Simulation summary

P_Si–H complex near the Si(001)/Si2N2O interface, 3.5 Å from interface 1 on the Si side by HSE06 (remark: one site in one model; includes a wider rearrangement of the stack; an unsure charge correction; not checked against measurements) -> binding energy Eb (> 0 if bound) with respect to the H interstitial 8.4 Å deep in Si, for EF at the Si VBM 2.17 eV, energy required to move the bound H to an interstitial site 8.4 Å into the Si when the Fermi level lies at mid-gap of Si 2.17 eV, H binding energy referenced to an interstitial site 8.4 Å inside the Si (Fermi energy at the CBM of Si, positive if favorable) 2.01 eV